Simulation summary

At the DFT-r2SCAN level, an atomically thin sheet of HfTeSe<sub>4</sub> (C2/m) (number of layers: 3) shows an orientationally averaged effective hole mass (harmonic average) of 0.196 mₑ. According to DFT-r2SCAN, Mg<sub>4</sub>TeS<sub>3</sub> (Cm) (remark: doubtful) has an orientationally averaged effective hole mass (harmonic average) of 0.629 mₑ. According to r2SCAN+D3(BJ), an atomically thin sheet of PbZnTe<sub>2</sub> (P3m1) (1-layer) has an orientationally averaged effective hole mass (harmonic average) of 1.058 mₑ. At the DFT-r2SCAN level, Ba<sub>3</sub>SrO<sub>8</sub> (Fmmm) (remark: doubtful) shows an orientationally averaged effective hole mass (harmonic average) of 1.079 mₑ. According to r2SCAN-L, LaBi<sub>3</sub>In<sub>4</sub>O<sub>12</sub> (Pm) (remark: doubtful) has an orientationally averaged effective hole mass (harmonic average) of 4.159 mₑ. At the MS0 level, CsRbAuCl (R3m) shows an orientationally averaged effective hole mass (harmonic average) of 3.608 mₑ. At the r2SCAN-L level, Mg<sub>4</sub>ZnSTe<sub>2</sub>Se<sub>2</sub> (P1) shows an orientationally averaged effective hole mass (harmonic average) of 0.655 mₑ and a median of the optical transition energies of 5.783 eV. According to DFT-PBEsol, Cs<sub>2</sub>SiH<sub>6</sub> (P-3m1) has an orientationally averaged effective hole mass (harmonic average) of 1.188 mₑ, a polycrystalline shear modulus in the Voigt-Reuss-Hill approximation of 11.06 GPa, an E<sub>Hill</sub> of 27.21 GPa, a C11 of 45.93 GPa and a C12 of 13.11 GPa.